First-principles data

Se [Cc] | r2SCAN+rVV10 | nearest neighbours (Se–Se): 2.22 Å